Simulation summary

LDA run on AlBN2 (C222), point defect Si_B, 25% Si doping, in-plane biaxial strain of +3%, (110) orientation (pseudocubic {100}) finished: calculated largest eigenvalue gap in the neighborhood of the Fermi level = 2.609 eV, calculated gap between the highest occupied and lowest unoccupied levels = 0.000 eV
SevenNet-0 (machine-learned potential) run on Pd2Co2Ni2Si3 (Amm2) finished: G_Hill = 51.76 GPa, aggregate Young's modulus Y (VRH) = 142.6 GPa, maximum zone-centre phonon frequency ω_max of the modelled cell = 408.5 cm⁻¹, νH = 0.378, isotropic aggregate VP = 5.715 km/s, polycrystalline shear wave velocity = 2.532 km/s
PBEsol run on TiAl2 (I41/amd), point defect Co_Ti, sublattice concentration 1/8 finished: cell length a = 3.918 angstrom, c = 23.89 angstrom, doped-site bond distance d_avg, averaged over the 12 nearest neighbours = 2.775 angstrom, volume change per atom = -1.762 %
HISS run on BaTiO3 (C2/m) finished: calculated band gap Eg = 6.17 eV; vs lab value: BaTiO3 (tetragonal, P4mm): band gap 3.3 eV
HSE03 run on Mg5Bi (R32) finished: density of states N(E) averaged over approximately EF ± 0.2 eV = 0.441 states/eV per atom
HSE06 run on ScNi (110) (Pm-3m), 13.3 Å thick finished: electron work function = 3.54 eV
LDA run on Y4Zn3Al (Pmmm), neutral C interstitial, 32-atom cell finished: density of states N(E) averaged over approximately EF ± 0.4 eV = 0.805 states/eV per atom
HSE06 run on Nb5SnGe2 (Fmmm), point defect W_Nb (site 2 of 3), sublattice concentration 1/20 finished: density of states N(E) averaged over approximately EF ± 0.4 eV = 0.364 states/eV per atom
DD-RSH-CAM run on NaCaYF6 (P3), neutral F vacancy (next to 1 Ca, 8 F, 1 Na and 2 Y), 27-atom cell finished: calculated largest eigenvalue gap in the neighborhood of the Fermi level = 8.214 eV, calculated gap between the highest occupied and lowest unoccupied levels = 3.684 eV, total magnetization of the cell = 1 Bohr magnetons, max. atomic spin moment ms = 0.150 Bohr magnetons
OFR2 run on NaLiZnO2 (P3m1), point defect Ca_Na, sublattice concentration 1/9 finished: calculated largest eigenvalue gap in the neighborhood of the Fermi level = 1.701 eV, calculated gap between the highest occupied and lowest unoccupied levels = 0.000 eV
r2SCAN+D3(BJ) run on HfPt4Se10 (P-3m1), neutral point defect V_Se (site 1 of 5), 45-atom supercell, elemental reference states finished: formation enthalpy = 2.17 eV
PBEsol run on Bi2OS2 (Ibam), As substituting for Bi, 1 in 12 finished: substitution energy = 0.51 eV
PBEsol run on BeZnTeS (Cm) finished: mean atomic volume = 20.6 Å3/atom
r2SCAN run on LaAsP (010) (P21/c), 13.4 Å thick finished: specific surface energy = 0.80 J/m2
LDA run on InGaSSe (100) (Pmn21), 7.8 Å thick finished: CBM depth below vacuum = 4.92 eV
r2SCAN run on hcp Ag (P63/mmc), (10-11) surface, 4.4 Å film finished: density of states N(E) averaged over approximately EF ± 0.2 eV = 0.304 states/eV per atom
HSE06 run on IrSiTe (001) (P21/c), 14.5 Å thick finished: calculated band gap Eg = 0.00 eV
LDA run on Ti2FeRuAl4 (P-4m2) (remark: doubtful: it includes the strain energy of another functional's geometry) finished: formation energy referenced to the F-43m phases of TiRuAl2 and TiFeAl2 = 3.974 meV/atom
r2SCAN run on SrZnBiSb (C2/m), neutral point defect V_Zn, 32-atom supercell, elemental reference states finished: formation enthalpy = 0.27 eV
MS-B86bl run on Co3Ag2Cu3 (P3m1) (remark: doubtful: it includes the strain energy of another functional's geometry) finished: formation energy from the elements = 0.18 eV/atom
HSE06 run on RaMg2S3 (010) (Immm), 7.8 Å thick finished: IP = 5.09 eV
PET-OMat-S (machine-learned potential) run on Pb2Sn2SSe3 (P4mm) finished: mean atomic volume = 28.4 Å3/atom
HSE06 run on Sc2MnTiO6 (R3), point defect Cr_Mn, sublattice concentration 1/4 (remark: doubtful: the run may have ended in a false, metastable or unconverged electronic or spin state) finished: calculated largest eigenvalue gap in the neighborhood of the Fermi level = 2.541 eV, calculated gap between the highest occupied and lowest unoccupied levels = 0.000 eV
r2SCAN+D3(BJ)-ATM run on silica (P6322), point defect Zn_Si, sublattice concentration 1/12 finished: substitution energy = 9.77 eV